Computed values

fourfold Cl beside Sn and Al in Y2O3 at Δμ(O) = −4 eV | HSE06 | relaxation energy of the first electron 1.42 eV | optical depth of the first electron 3.41 eV | correlation energy U -0.536 eV
threefold vacancy beside Si and Sr in polar HfO2 at Δμ(O) = −3 eV | VASP (PBEsol, Makov-Payne) | relaxation energy of the first electron 1.48 eV | optical depth of the first electron 2.58 eV | correlation energy U -0.554 eV | binding energy 2.32 eV
N at a three-coordinated site adjacent to Ge in ZrO₂ (Δμ(O) = −2 eV) | Our DFT code (r2SCAN, Freysoldt) | relaxation energy of the first electron 1.39 eV | optical depth of the first electron 1.93 eV | correlation energy U -0.0682 eV